DFT results

crystal & space group & case & method & remark & result \\
\hline
AlGa5P3Sb3 & Pmm2, #25 & neutral Ga-on-Sb antisite defect (GaSb) (site 3 of 3), 24-atom host supercell, chemical potentials taken from the elemental phases & r2SCAN+D3(BJ) & doubtful: it includes the strain energy of another functional's geometry & formation energy E_f 1.14 eV \\
IrRh5Co8 & C2 & - & r²SCAN & doubtful & formation energy referenced to the Imm2 phases of Ir3Co4 and Rh3Co4 3.770 meV per atom \\